{"compound": "Ni2RuTiSi5", "space_group": "P3m1", "method": "PET-OMat-S (machine-learned potential)", "bulk modulus B0 [GPa]": 153}
{"compound": "In4IrHf5", "space_group": "P4/mmm", "method": "PET-OMat-S (machine-learned potential)", "bulk modulus B0 [GPa]": 107}
{"compound": "AlNb2", "space_group": "I4/mmm", "method": "r²SCAN", "bulk modulus B0 [GPa]": 156}
{"compound": "Na2PdCl6", "space_group": "R-3", "method": "PET-MAD-S 1.6+D3(BJ) (machine-learned potential)", "bulk modulus B0 [GPa]": 20}
{"compound": "MgAg7", "space_group": "Fmmm", "method": "PET-OMAD-S (machine-learned potential)", "bulk modulus B0 [GPa]": 100}
{"compound": "AuTi2Zr2", "space_group": "Cmmm", "method": "PET-OMat-S (machine-learned potential)", "bulk modulus B0 [GPa]": 102}
{"compound": "Cd7S5Se2", "space_group": "C2/m", "method": "MACE-MPA-0 (machine-learned potential)", "bulk modulus B0 [GPa]": 65}
{"compound": "BaGe3S4", "space_group": "Cmmm", "method": "r²SCAN", "bulk modulus B0 [GPa]": 59}